DFT results

When monoclinic Cl$_{2}$Cu$_{3}$F$_{6}$Ti [C2/m, #12] is calculated with r²SCAN+U, the magnetization is 0.060 T and the DOS spin polarization at E$_{F}$ is -100 %. We ran r²SCAN+rVV10 on rhombohedral CaEuTe$_{2}$ [R-3m, #166] and found that its unscreened plasma frequency is 0.49 eV, its root-mean-square Fermi velocity is 2.02 ×10⁵ m/s, its product of resistivity and mean free path is 597 ×10⁻¹⁶ Ω m², its minimum plasma frequency is 0.47 eV, its max. plasma freq. is 0.50 eV and its product of resistivity and electron mean free path along the most favourable axis is 566 ×10⁻¹⁶ Ω m². When As2TeSe2 [R3m] is calculated with r²SCAN+rVV10, the occupied Te 5p band centre relative to the VBM is -2.87 eV, the number of 4p electrons per selenium atom in filled states is 4.3 and the occupied Se 4p band centre relative to the VBM is -2.93 eV. We ran r²SCAN+rVV10 on trigonal Bi$_{2}$RaSr$_{2}$ [P-3m1, #164] and found that its Sr–Bi nearest-neighbor distance is 3.34 Å and its Ra–Bi nearest-neighbor distance is 3.81 Å. When orthorhombic OSr$_{2}$Te [Cmcm, #63] is calculated with r²SCAN+rVV10, the ratio of bulk to shear moduli (K/G) is 1.91, the longitudinal wave velocity is 4.04 km s⁻¹, the transverse elastic wave velocity v$_{t}$ is 2.24 km s⁻¹, the Debye sound velocity v$_{D}$ is 2.50 km s⁻¹, the Debye temperature θ$_{D}$ is 245 K and the κ$_{min}$ is 0.51 W/m-K. We ran HSE06 on trigonal AsO$_{6}$PtRa [P312, #149] and found that its calculated smallest valence-to-conduction band separation at the same k-point is 0.97 eV. We ran r2SCAN on orthorhombic AuRhTi [Cmcm, #63] and found that its wavelength at the reflectance minimum is 410 nm and its dip reflectance is 52 %. When orthorhombic Mo$_{2}$W [Fmmm, #69] is calculated with r2SCAN, the enthalpy of formation is 0.00 eV atom⁻¹. We ran HSE06 on tetragonal BrCa$_{2}$ClF$_{2}$ [P4mm, #99] and found that its calculated E$_{gap}$ is 6.79 eV. When tetragonal CrMo$_{2}$W [P4mm, #99] is calculated with r2SCAN, the CIELAB lightness L* is 82, the colour parameter a* is -1, the b* coordinate in CIELAB colour space is 0.00 and the CIE 1976 a,b chroma is 1. When the 119Sn Mössbauer effect in hexagonal AuLa$_{5}$Sn$_{3}$ [P6$_{3}$/mcm, #193] is calculated with r2SCAN, the isomeric shift of Sn referred to CaSnO$_{3}$ or SnO$_{2}$ is 1.90 mm/s, the ΔE$_{Q}$(Sn) is -0.66 mm/s, the tin electric field gradient (V$_{zz}$) is 7.78 ×10²¹ V/m² and the asymmetry parameter η of the Sn EFG tensor is 0.39. When monoclinic Mg$_{8}$Ni$_{2}$Rh [C2/m, #12] is calculated with r2SCAN, the Ni 3d projected DOS at the Fermi level (states/eV per Ni atom) is 0.48 and the Rh 4d projected DOS at the Fermi level (states/eV per Rh atom) is 0.47. When tetragonal Ba$_{2}$GeIn$_{4}$Zn$_{3}$ [P-4m2, #115] is calculated with r2SCAN, the volume-normalized absorption cross section of a small nanosphere in water (400–700 nm) is 15 μm²/μm³ and the volume-normalized absorption cross section of a small nanosphere in water (700–1350 nm) is 5.7 μm²/μm³. When Ba2AgWO6 [C2/m] is calculated with r2SCAN, the enthalpy of formation is -2.36 eV atom⁻¹. We ran r²SCAN+U on monoclinic CrF$_{8}$Sc$_{2}$ [C2/m, #12] and found that its T$_{CW}$ is 0.018 K. When tetragonal GaMn$_{7}$N$_{2}$ [P4/mmm, #123] is calculated with r2SCAN, the second-order elastic constant C$_{11}$ is 249 GPa, the second-order elastic constant C$_{12}$ is 40.9 GPa, the second-order elastic constant C$_{13}$ is 62.5 GPa, the second-order elastic constant C$_{33}$ is 258 GPa, the second-order elastic constant C$_{44}$ is 68.5 GPa and the second-order elastic constant C$_{66}$ is 67.1 GPa. We ran r2SCAN on Sr3Ag4In7 [C2/m] and found that its electronic DOS at the Fermi energy is 0.43 per eV per atom. When tetragonal Ca$_{2}$CuPd$_{3}$Sb$_{4}$ [P-4m2, #115] is calculated with r2SCAN, the electronic DOS at the Fermi energy is 0.35 per eV per atom. When tetragonal IrNi [P4/nmm, #129] is calculated with r2SCAN, the net magnetization is 0.00 μB per atom. When hexagonal ScTe$_{2}$Tl [P6$_{3}$/mmc, #194] is calculated with r²SCAN+rVV10, the E$_{hull}$ is 0.0 meV/atom, the cohesion energy is 3.97 eV atom⁻¹, the calculated density is 6.74 g/cm^3 and the formation energy with SOC is -1.037 eV atom⁻¹. When monoclinic AuCsI$_{4}$O$_{12}$ [C2, #5] is calculated with r2SCAN, the I–O nearest-neighbor distance is 1.79 Å, the Au–O nearest-neighbor distance is 1.98 Å and the Cs–O nearest-neighbor distance is 3.00 Å. When monoclinic Fe$_{2}$NbPt$_{8}$ [C2/m, #12] is calculated with r2SCAN, the electronic DOS at the Fermi energy is 0.66 per eV per atom. When tetragonal Ir$_{4}$Sn$_{3}$Y$_{2}$Zn [P-4m2, #115] is calculated with r2SCAN, the imaginary part of the interband dielectric function at 0.5 eV is 62, the imaginary part of the interband dielectric function at 0.75 eV is 34, the imaginary part of the interband dielectric function at 1 eV is 26, the imaginary part of the interband dielectric function at 1.25 eV is 22, the imaginary part of the interband dielectric function at 1.5 eV is 21 and the imaginary part of the interband dielectric function at 2 eV is 18. When orthorhombic Ru$_{4}$V$_{3}$Zn [Pmmm, #47] is calculated with r2SCAN, the bulk modulus B$_{0}$ is 250 GPa. When C14H19NO3 [Cc] is calculated with r²SCAN+rVV10, the E$_{hull}$ is 135 meV/atom, the cohesion energy is 4.73 eV atom⁻¹ and the calculated density is 1.35 g/cm^3. We ran r²SCAN+rVV10 on PdSn4P2 [P2/m] and found that its ρλ figure of merit along the worst transport axis is 50.8 ×10⁻¹⁶ Ω m². When monoclinic Hf$_{3}$Si$_{4}$Zr$_{2}$ [P2$_{1}$/c, #14] is calculated with r2SCAN, the average atomic basin volume of hafnium from Bader analysis is 14.6 Å³, the average atomic basin volume of zirconium from Bader analysis is 15.7 Å³ and the average atomic basin volume of silicon from Bader analysis is 21.6 Å³. We ran r²SCAN+U+rVV10 on tetragonal Cl$_{7}$Cs$_{3}$Mn [P4/mbm, #127] and found that its manganese electric field gradient (V$_{zz}$) is -1.27 ×10²¹ V/m², its asymmetry parameter η of the Mn EFG tensor is 0.10, its Mn quadrupolar coupling constant C$_{Q}$ (absolute value) is 10.2 MHz and its highest ν$_{NQR}$(Mn) is 3.04 MHz. We ran r2SCAN on monoclinic F$_{6}$K$_{3}$Sc [P2$_{1}$/c, #14] and found that its Sc–F nearest-neighbor distance is 2.02 Å and its K–F nearest-neighbor distance is 2.56 Å. We ran r²SCAN+rVV10 shifted to the HSE06 gap on triclinic C$_{12}$H$_{12}$AgCuN$_{3}$O$_{7}$ [P-1, #2] and found that its refractive index in the long-wavelength limit is 1.71, its electronic part of the relative permittivity (ε$_{el}$) is 2.93, its index of refraction n for 589 nm light is 1.74, its long-wavelength Δn is 0.357, its birefringence Δn at 589 nm is 0.389 and its Abbe number is 33. When monoclinic SSe$_{2}$Zr$_{2}$ [C2/c, #15] is calculated with r2SCAN, the Zr 4d projected DOS at the Fermi level (states/eV per Zr atom) is 0.97, the Se 4p projected DOS at the Fermi level (states/eV per Se atom) is 0.18 and the S 3p projected DOS at the Fermi level (states/eV per S atom) is 0.092. When rhombohedral NbV$_{2}$W$_{2}$ [R-3m, #166] is calculated with r2SCAN (remark: metallic, and in good metals electrons carry most of the heat), the ratio of bulk to shear moduli (K/G) is 4.52, the longitudinal wave velocity is 4.93 km s⁻¹, the transverse elastic wave velocity v$_{t}$ is 2.04 km s⁻¹, the Debye sound velocity v$_{D}$ is 2.31 km s⁻¹, the Debye temperature θ$_{D}$ is 277 K and the κ$_{min}$ is 0.82 W/m-K.